According to r2SCAN+rVV10, the reaction Hf(NMe2)4 → Hf(NMe2)3* + NMe2* (Hf(NMe2)4 = tetrakis(dimethylamido)hafnium) at a full inhibitor layer of methanethiol (bound by MeSH → CH3S* + ½ H2; 8.1 per nm²), less one molecule per cell, on clean (110) facet of W (1.48 nm² cell) (remark: an unconfirmed saddle; the inhibitors move aside, over an unknown barrier; the reference layer relaxed to a lower form) has a reacting Hf···N separation at the transition state of 2.75 Å and a reacting N···W separation at the transition state of 2.38 Å. At the DFT (r2SCAN) level, argon incorporated on the silicon sublattice in cobalt monosilicide (CoSi) [P2₁3] (remark: not checked against measurements; it's magnetic in only some functionals) shows a relative formation energy of Ar (most stable site = 0) under extreme Co-rich conditions, at which a native defect forms at no energy cost of 0.00 eV, a relative formation energy of Ar (most stable site = 0) under extreme Si-rich conditions, at which a native defect forms at no energy cost of 0.29 eV and a relative formation energy of Ar (most stable site = 0) at chemical potentials midway between the two limits of 0.00 eV. According to RPBE//r2SCAN+rVV10, the etch step (*Ge)(*GeH)2GeF + HF(g) → (*Ge)(*GeH)GeF2 + *GeH2 (HF breaking the Ge-Ge chain bond) on Ge(110), with one H on each top Ge atom (1.36 nm² cell) (remark: r2SCAN+rVV10 missed its lab check on barriers) has an activation energy from the adsorbed state of 2.19 eV, a TS energy relative to isolated reactants of 1.97 eV and an E_a (reverse) of 1.01 eV. According to rev-vdW-DF2, splitting of chemisorbed SiClI into adsorbed SiCl and an iodine adatom on Si-terminated NbSi₂(101̄2) (remark: this method missed its lab check; the saddle has no imaginary mode on a rigid slab; the surface itself rearranges; the top lies below the separated reactants or products) has an intrinsic activation energy of the surface step, from the adsorbed reactant of -0.03 eV. At the transition-state theory on optB88-vdW//r2SCAN+rVV10 level, (cyclopentadienyl)tris(dimethylamido)hafnium adsorbed on a full inhibitor layer of hexafluoroacetylacetone (enol) (bound by Hhfac + OH* → C5HO2F6* + H2O; 2.5 per nm²) on amorphous HfO₂ surface bearing 6.7 OH groups per nm² (1.19 nm² cell) (remark: not checked against measurements; one patch of a glass that a learned potential made; with estimated vibrations) shows an Arrhenius activation energy E_a,des for desorption of the intact molecule, T = 250 °C of 0.87 eV, a log10 of the molecular desorption rate constant in s⁻¹ at 150 °C of 8.7, a log10 of the molecular desorption rate constant in s⁻¹ at 250 °C of 10.7 and a log10 of the molecular desorption rate constant in s⁻¹ at 350 °C of 12.0. According to r2SCAN-D4//ωB97M-V, the gas-phase reaction SiH2Br2 → SiHBr + HBr (remark: not checked against measurements; the saddle lies below the separated products) has an enthalpy of activation at 298 K (one step) of 249.5 kJ mol⁻¹. At the optB88-vdW//rev-vdW-DF2 level, the reaction RuO(tmm)* → RuO* + tmm* on Ru(0001) (tmm: trimethylenemethane) (remark: the same calculation in rev-vdW-DF2 missed its lab check) shows an intrinsic activation energy of the surface step, from the adsorbed reactant of 0.59 eV. At the transition-state theory on optB88-vdW//r2SCAN+rVV10 level, the reaction O-H* + HfCp2Cl2 → O-Hf(C5H5)2Cl* + HCl (HfCp2Cl2 = dichlorobis(cyclopentadienyl)hafnium) on amorphous Al₂O₃ surface bearing 7.2 OH groups per nm² (1.11 nm² cell, gas at 10 Pa) (remark: r2SCAN+rVV10 missed its lab check on sticking probabilities; no saddle was found; one patch of a glass that a learned potential made; the slab has a lower form; with estimated vibrations) shows a log10 of the reaction probability at 250 °C of 0.0. At the LAK on r2SCAN geometries level, an O atom (bonded to 1 In and 2 Zn; 2.83 Å from the defect) at interstitial H (charge -1; as a hydroxyl; nearest metals Ga at 2.4 Å, Zn at 2.6 Å, In at 2.8 Å, Zn at 3.3 Å and Zn at 3.4 Å) in amorphous InGaZnO4 of low density (4.75 g/cm³) (remark: such values missed their lab check; a learned potential made the glass; metals trap two of the electrons, and in HSE06 such forms are almost never as stable as charge +1; includes a lasting rearrangement of the glass) shows a NQCC C_Q for ¹⁷O of 3.79 MHz. At the harmonic transition-state theory on RPBE//rev-vdW-DF2 level, CH₃C* -> CH₂C* + H* on IrSi(011) with Si termination, in the b < a < c setting shows a base-10 logarithm of the forward reaction rate constant in s⁻¹ at 200 °C of 2.6, a base-10 logarithm of the forward reaction rate constant in s⁻¹ at 300 °C of 4.2, a base-10 logarithm of the forward reaction rate constant in s⁻¹ at 400 °C of 5.4 and a log10 of the reverse reaction rate per site in s⁻¹ at unit coverages and 300 °C of 5.5. According to HSE06 on r2SCAN geometries, an O atom (bonded to 2 In and 2 Ga at 1.89 to 2.23 Å) in amorphous indium gallium oxide with an atomic In:Ga ratio of 2:1 (defect-free, quenched sample 2) (remark: such values missed their lab check; a learned potential made the glass) has a NQCC C_Q for ¹⁷O of -1.63 MHz. According to hybrid DFT (HSE06), a missing oxygen atom complexed with carbon incorporated on the oxygen sublattice in hafnium zirconate (HfZrO₄) [Pc] (polar orthorhombic phase, Hf and Zr in alternate (001) planes, charge +1, spin 1/2, on the O site with 2 Hf and 2 Zr at a mean 2.19 Å and the O site with 2 Hf and 2 Zr at a mean 2.19 Å, about C1 symmetry) (remark: this charge is never the stable one) has a net spin magnetization summed over all C sites of 0.69 electrons, a net spin magnetization summed over all Hf sites of 0.02 electrons, a net spin magnetization summed over all O sites of 0.20 electrons and a net spin magnetization summed over all Zr sites of 0.09 electrons. According to DFT (r2SCAN), copper in an interstitial position in alpha-quartz silicon(IV) oxide (net spin 1 μB at charge 0 and 0 μB at charge -1, in a metastable form at charge -1) (remark: one charge is never the lowest (negative U); such values missed their lab check) has a Franck–Condon relaxation energy in charge state 0 after a vertical transition from charge state -1 of 1.39 eV, a dimensionless Huang–Rhys coupling constant S for the defect relaxing in charge state 0 from its charge -1 geometry of 41, an effective vibrational energy ħΩ of the charge 0 state along the 0/-1 configuration coordinate of 27 meV, a Franck–Condon relaxation energy in charge state -1 after a vertical transition from charge state 0 of 1.44 eV, a dimensionless Huang–Rhys coupling constant S for the defect relaxing in charge state -1 from its charge 0 geometry of 39 and an effective vibrational energy ħΩ of the charge -1 state along the 0/-1 configuration coordinate of 31 meV. At the r2SCAN+rVV10 on rescaled rev-vdW-DF2 geometries level, one I atom replacing one Si atom 4.5 Å under the Si-terminated (111) face of CoSi₂ (remark: the same calculation in rev-vdW-DF2 missed its lab check on pure metals; the thin clean slab is slightly more stable with its upper planes slid) shows an I-for-Si substitutional energy with μ(I) = E(HI, gas) − ½E(H₂, gas) and μ(Si) = E(solid Si) per atom of 3.81 eV and a segregation energy E_seg with respect to the same type of site at a depth of 6.1 Å (negative if this site is favoured) of 0.01 eV. According to PBE0-D3(BJ), the gas-phase reaction InH2Et → InH3 + C2H4 has a transition-state imaginary wavenumber (magnitude) of 889 cm^-1, an interatomic distance between carbon and hydrogen in the transition state, for the bond that breaks of 1.684 Å, an interatomic distance between indium and carbon in the transition state, for the bond that breaks of 2.378 Å and a R_TS(In-H) for bond formation of 1.858 Å. At the ωB97M-V//ωB97X-D3(BJ) level, gaseous BH2(OSiMe3) (name: (trimethylsiloxy)borane) (remark: not checked against measurements) shows a vertical IP of 10.30 eV and an adiabatic IE of 9.54 eV.